First-principles data

Cd2SiS4 (I-42m)
functional: phonons at Γ and the response to a field (r²SCAN)
static permittivity, as AMSET was given it: 8.6
polar phonon's effective energy: 26 meV

cubic Mg2IrSn (No. 216)
functional: r²SCAN
width of the hyperbolic range of photon energy: 0.00 eV
chroma C*: 3
lightness L*: 69
redness a*: -3
yellowness b*: 0.0
least plasma energy over polarisations: 5.73 eV

cubic TiTc2Sb (No. 225)
functional: Ziman's formula (on r²SCAN's electron-phonon coupling, with PBEsol's spin-orbit correction)
rise of the phonon-limited resistivity with temperature at 300 K in r2SCAN, with any correction for spin-orbit coupling: 0.376 % per K

Cr2AlB2 (Cmmm)
functional: r²SCAN, from the optical spectrum
plasma energy of the free electrons: 2.84 eV

monoclinic TiPbSi (No. 15)
functional: r²SCAN
volume: 21.9 Å³ per atom

alpha-PbO2
functional: r²SCAN
formation energy: -0.96 eV per atom
lab value: formation enthalpy -265.8 kJ/mol (α, 298 K)

tetragonal Hf2NbTc3 (No. 123)
functional: r²SCAN
width of the hyperbolic range of photon energy: 0.00 eV
chroma C*: 6
lightness L*: 75
redness a*: 0.00
yellowness b*: -6
least plasma energy over polarisations: 5.92 eV

tetragonal SrCu2O4 (No. 141)
functional: r²SCAN+U
net magnetic moment: 0.00 μB per atom

orthorhombic Sc3IrO (No. 63)
functional: r²SCAN
volume: 16.1 Å³ per atom

(110) orthorhombic Ti3W2O12 surface (No. 60)
functional: r²SCAN
surface energy: 0.76 J/m²

Al2SiTe (Pna21)
functional: r²SCAN
shear modulus: 32 GPa
Young's modulus: 81 GPa

orthorhombic Cu2SnTeSe2 (No. 44)
functional: r²SCAN
net magnetic moment: 0.00 μB per atom

monoclinic Pd2GaTe (No. 14)
functional: Meep, on r²SCAN+rVV10
wire-grid extinction ratio at 365 nm: 26.2 dB
wire-grid transmittance at 365 nm: 65 %

orthorhombic BaCuScTe3 (No. 63)
functional: r²SCAN
theoretical least direct gap: 0.78 eV

antiperovskite Er3TlC (Pm-3m)
functional: r²SCAN
free path beyond which half of the heat is carried at 300 K by the Boltzmann equation in r2SCAN: 10.1 nm
share of the heat-carrying phonons' scattering that is by four-phonon collisions at 300 K by the Boltzmann equation in r2SCAN: 11.3 %

La3Pt2 (R-3)
functional: r²SCAN
phonon-limited resistivity at 300 K along the best direction: 210.52 μΩ cm